First-principles data

| Compound | Space group | System | Method | Remark | Result |
|---|---|---|---|---|---|
| 4H-silicon carbide | P6₃mc | arsenic–phosphorus defect pair (AsSi–PC), on the hexagonal site of C and the quasi-cubic site of Si, net spin 1 μB at charge +1 and 0 μB at charge 0 | HISS | one charge is never the lowest (negative U); the same atoms are lower as another defect; such values missed their lab check | relaxation energy (charge +1, from the geometry of charge 0) 0.81 eV; Huang Rhys factor (charge +1, from the geometry of charge 0) 22; effective phonon energy (charge +1, along the +1/0 configuration coordinate) 34 meV; relaxation energy (charge 0, from the geometry of charge +1) 0.67 eV; Huang Rhys factor (charge 0, from the geometry of charge +1) 18; effective phonon energy (charge 0, along the +1/0 configuration coordinate) 35 meV |
| hydroxylated, reconstructed tetragonal SrTiO₃(001) with a SrO termination, twofold Sr-bridging OH and lattice OH, following replacement of 3.3 OH per nm² by F | - | 1.21 nm² cell | r²SCAN+rVV10 | from a provisional projection | mean ICOHP of the intact back bonds to O before the modification (surface Sr bonded to 1 F of the added atoms) -0.72 eV; mean ICOHP of the intact back bonds to O after the modification (surface Sr bonded to 1 F of the added atoms) -0.71 eV |
| oxygen-vacancy–hydrogen complex near the interface of an amorphous La₂O₃ film on amorphous SiO₂ | - | 3.1 Å into the amorphous La2O3 from interface 1 | HSE06 hybrid DFT | one site in one model; not checked against measurements | binding energy (positive if bound) relative to a free H atom (charge +1 before and after) 3.42 eV; binding energy (positive if bound) relative to a free H atom (charge 0 before and after) 3.42 eV |
| O₂Si≡Si• centre near the SiO₂/Si(111) interface | - | 1.4 Å into the amorphous SiO2 from interface 1, total charge 0, reaction: Si-H + HF → Si-F + H2 | RPBE | one path at one site in one model; not checked against measurements | energy of the initial state relative to the neutral passivated site alone and HF in the gas 0.32 eV; energy of the transition state relative to the neutral passivated site alone and HF in the gas 1.29 eV; reaction energy from separated reactants to separated products -1.22 eV |
| cubic lanthanum oxide | Ia3̄ | phosphorus interstitial defect (Pᵢ), with the pure elements as reservoirs | r²SCAN with HSE06 band edges | a lower state may be missing; not checked against measurements | formation energy with Fermi level in mid gap 0.43 eV; most stable charge with Fermi level in mid gap 3 e |
| diamond cubic silicon | - | boron interstitial defect (Bᵢ), charge -1, no free-carrier scattering, 1e20 defects/cm³ | r²SCAN + T-matrix and Boltzmann transport | this method missed its lab check on dopants that give free carriers; rough, as its electronic state depends on the k-points | reduction of the lattice thermal conductivity at 300 K 55 %; added thermal resistivity at 300 K 7.5 m K/kW |
| titanium nitride | Fm3̄m | unsupported 1.06-nm-thick nanosheet with (100) faces, made, 5 atomic layers, with 5.6 O atoms/nm² adsorbed in an ordered layer on the top face | r2SCAN meta-GGA | partly reconstructed from the ideal cut | density of states at the Fermi level (per atom of the conductor) 0.377 states/(eV atom) |
| reactant complex of the gas-phase abstraction Ru(cod)(CO)3 + H → Ru(cyclo[CH2CH2CHCHCH2CHCHCH])(CO)3 + H2 | - | doublet; cod: 1,5-cyclooctadiene | PW6B95-D3(BJ)//ωB97X-D3(BJ) | not checked against measurements | enthalpy at 298 K relative to the separated reactants -115.8 kJ/mol |
| LaCl3(10-10) | - | reaction La* + PEt3(g) → La(PEt3)* at a top La atom (originally bonded to 8 Cl), 1.96 nm² cell | rev-vdW-DF2//r²SCAN+rVV10 | not checked against measurements | reaction energy of the ligand's uptake -1.23 eV |
| bare SnO₂(110) in the rutile structure | - | ordered monolayer of the thiol C10H5F17S (R-SH → RS* + H*, R = 1H,1H,2H,2H-perfluorodecyl, H* on a surface anion), 2.33 molecules per nm², 1 per cell | rev-vdW-DF2 | not checked against measurements; sensitive to the slab's thickness | reaction energy per molecule (from the uncoated surface and the gas, negative if favourable) -2.56 eV; reaction energy per area (from the uncoated surface and the gas, negative if favourable) -6.0 eV/nm² |
| Al₂O₃ bulk phase | R-3c | etch reaction 1/2 Al2O3(s) + 3 HCl(g) + 2 PEt3(g) → AlCl3(PEt3)2(g) + 1.5 H2O(g) | rev-vdW-DF2//r²SCAN+rVV10 | only r2SCAN+rVV10 has a lab check's verdict | overall reaction energy per atom removed -0.92 eV |
| gas-phase dissociation Pt(NH2)(acac)⁺ → Pt(acac)⁺ + NH2 | - | acac: acetylacetonato | ωB97M-V//ωB97X-D3(BJ) | not checked against measurements | dissociation energy at 0 K 3.01 eV |
| O interstitial near the amorphous HfO₂/amorphous In₃GaZn₂O₈ interface | - | 5.1 Å into the amorphous HfO2 from interface 1, bonded to 3 Hf + 1 O at charge +2, bonded to 3 Hf at charge -2, Fermi level at the VBM of amorphous In3GaZn2O8, against O2 molecules | HSE06 hybrid DFT | one site in one model; the defect moves or rebonds away from this site; not checked against measurements | formation energy (charge +2) 1.31 eV; formation energy (charge 0) 0.75 eV; formation energy (charge -1) 2.11 eV |
| InGaZnO₄ with an amorphous structure | - | reaction Zn-O + CH3OH → Zn-OCH3 + H-O of one molecule with one Zn-O bond, at one 2.01 Å bond picked as typical, with the attacked Zn bonded to 4 O, and the leaving O to 2 Zn and 2 In at angles of 107°, 118° and 127° to the bond | PBE0-D3(BJ) on r²SCAN+rVV10 geometries | a learned potential made the glass; the molecule falls apart with no barrier | calculated gap of the cell at Γ (in the product) 3.46 eV |
| amorphous phase of In-Ga-Zn-O with 2:1:1 cation stoichiometry | - | O atom (bonded to 4 In; 3.23 Å from the defect) at an O vacancy holding one H (charge +1; as H on metal; the missing O was bonded to 1 In, 2 Ga and 1 Zn; nearest metals Ga at 1.8 Å, Zn at 1.8 Å, In at 2.2 Å, Ga at 2.9 Å and In at 3.7 Å) | LAK on r²SCAN geometries | such values missed their lab check; a learned potential made the glass | quadrupole coupling C_Q of ¹⁷O 1.82 MHz |
| the reaction Co(acac)2* → Co(acac)* + acac* on Al/Co-terminated CoAl(110) | - | acac: acetylacetonate | rev-vdW-DF2 | this method missed its lab check; the program warned about an electronic state | activation barrier from the adsorbed reactant 1.42 eV |